First-principles data

| crystal | space group | theory | result |
|---|---|---|---|
| PtGaGe | F-43m | r²SCAN | plasma frequency ωp 7.06 eV; root mean square (RMS) electron velocity on the Fermi surface 10.4 ×10⁵ m/s; ρ0 × λ 10.7 ×10⁻¹⁶ Ω m² |
| W2Ru5AlB2 | P4/mbm | r²SCAN | plasma frequency ωp 3.30 eV; root mean square (RMS) electron velocity on the Fermi surface 4.88 ×10⁵ m/s; ρ0 × λ 24.0 ×10⁻¹⁶ Ω m²; ħω_p,min 1.53 eV; maximum plasma frequency 5.29 eV; ρλ along the most favorable axis 10.1 ×10⁻¹⁶ Ω m² |
| Ni2InAl | P4/mmm | r²SCAN | plasma frequency ωp 6.50 eV; root mean square (RMS) electron velocity on the Fermi surface 7.11 ×10⁵ m/s; ρ0 × λ 8.51 ×10⁻¹⁶ Ω m²; ħω_p,min 6.04 eV; maximum plasma frequency 6.72 eV; ρλ along the most favorable axis 7.90 ×10⁻¹⁶ Ω m² |
| MnNi4Ge | C2/m | r²SCAN | plasma frequency ωp 3.07 eV; root mean square (RMS) electron velocity on the Fermi surface 2.97 ×10⁵ m/s; ρ0 × λ 16.8 ×10⁻¹⁶ Ω m²; ħω_p,min 2.21 eV; maximum plasma frequency 3.58 eV; ρλ along the most favorable axis 12.5 ×10⁻¹⁶ Ω m² |
| CaLaS2 | P4/mmm | r²SCAN | plasma frequency ωp 4.39 eV; root mean square (RMS) electron velocity on the Fermi surface 7.63 ×10⁵ m/s; ρ0 × λ 19.7 ×10⁻¹⁶ Ω m²; ħω_p,min 4.17 eV; maximum plasma frequency 4.50 eV; ρλ along the most favorable axis 18.9 ×10⁻¹⁶ Ω m² |
| NiPt5Al2 | Pbam | r²SCAN | plasma frequency ωp 3.33 eV; root mean square (RMS) electron velocity on the Fermi surface 3.70 ×10⁵ m/s; ρ0 × λ 18.0 ×10⁻¹⁶ Ω m²; ħω_p,min 3.26 eV; maximum plasma frequency 3.39 eV; ρλ along the most favorable axis 16.7 ×10⁻¹⁶ Ω m² |
| Mn3Ni | Pmmn | r²SCAN | plasma frequency ωp 2.84 eV; root mean square (RMS) electron velocity on the Fermi surface 3.79 ×10⁵ m/s; ρ0 × λ 23.9 ×10⁻¹⁶ Ω m²; ħω_p,min 1.45 eV; maximum plasma frequency 4.36 eV; ρλ along the most favorable axis 10.1 ×10⁻¹⁶ Ω m² |
| La5Fe2Cu | I4/mcm | r²SCAN | plasma frequency ωp 1.93 eV; root mean square (RMS) electron velocity on the Fermi surface 2.13 ×10⁵ m/s; ρ0 × λ 30.3 ×10⁻¹⁶ Ω m²; ħω_p,min 1.86 eV; maximum plasma frequency 2.07 eV; ρλ along the most favorable axis 27.8 ×10⁻¹⁶ Ω m² |
| ZrMnCoSi2 | I-4m2 | r²SCAN | plasma frequency ωp 3.53 eV; root mean square (RMS) electron velocity on the Fermi surface 4.45 ×10⁵ m/s; ρ0 × λ 18.7 ×10⁻¹⁶ Ω m²; ħω_p,min 3.44 eV; maximum plasma frequency 3.72 eV; ρλ along the most favorable axis 17.7 ×10⁻¹⁶ Ω m² |
| La2Mg4FeCu | Amm2 | r²SCAN | plasma frequency ωp 2.71 eV; root mean square (RMS) electron velocity on the Fermi surface 3.42 ×10⁵ m/s; ρ0 × λ 25.2 ×10⁻¹⁶ Ω m²; ħω_p,min 2.11 eV; maximum plasma frequency 3.36 eV; ρλ along the most favorable axis 18.3 ×10⁻¹⁶ Ω m² |
| SrRhZn2Ga | P4/mmm | r²SCAN | plasma frequency ωp 3.10 eV; root mean square (RMS) electron velocity on the Fermi surface 4.76 ×10⁵ m/s; ρ0 × λ 28.5 ×10⁻¹⁶ Ω m²; ħω_p,min 3.00 eV; maximum plasma frequency 3.31 eV; ρλ along the most favorable axis 25.5 ×10⁻¹⁶ Ω m² |
| BaPd2Pt | R-3m | r²SCAN | plasma frequency ωp 1.80 eV; root mean square (RMS) electron velocity on the Fermi surface 1.84 ×10⁵ m/s; ρ0 × λ 35.2 ×10⁻¹⁶ Ω m²; ħω_p,min 1.77 eV; maximum plasma frequency 1.85 eV; ρλ along the most favorable axis 26.7 ×10⁻¹⁶ Ω m² |
| MnPtCuZn | F-43m | r²SCAN | plasma frequency ωp 4.66 eV; root mean square (RMS) electron velocity on the Fermi surface 6.36 ×10⁵ m/s; ρ0 × λ 15.2 ×10⁻¹⁶ Ω m² |
| YGe | Cmcm | r²SCAN | plasma frequency ωp 3.48 eV; root mean square (RMS) electron velocity on the Fermi surface 4.87 ×10⁵ m/s; ρ0 × λ 20.9 ×10⁻¹⁶ Ω m²; ħω_p,min 2.65 eV; maximum plasma frequency 4.29 eV; ρλ along the most favorable axis 14.9 ×10⁻¹⁶ Ω m² |
| Mg2Ni7 | C2/m | r²SCAN | plasma frequency ωp 4.52 eV; root mean square (RMS) electron velocity on the Fermi surface 3.50 ×10⁵ m/s; ρ0 × λ 10.1 ×10⁻¹⁶ Ω m²; ħω_p,min 4.14 eV; maximum plasma frequency 4.74 eV; ρλ along the most favorable axis 8.99 ×10⁻¹⁶ Ω m² |
| Y8CTe4S3 | R-3m | r²SCAN | plasma frequency ωp 2.24 eV; root mean square (RMS) electron velocity on the Fermi surface 3.90 ×10⁵ m/s; ρ0 × λ 42.1 ×10⁻¹⁶ Ω m²; ħω_p,min 1.51 eV; maximum plasma frequency 2.53 eV; ρλ along the most favorable axis 34.5 ×10⁻¹⁶ Ω m² |